Simulation summary

PET-OMat-S (machine-learned potential) run on MgScAu₄Al₂ [R-3m, No. 166], neutral Mg vacancy, 32-atom cell, chemical potentials of the pure elements finished: defect formation enthalpy ΔH_f = 1.09 eV
BEEF-vdW run on Zr7Te [Fm-3m], neutral H interstitial, 32-atom cell finished: density of states within about 0.4 eV of the Fermi energy = 1.177 states/eV per atom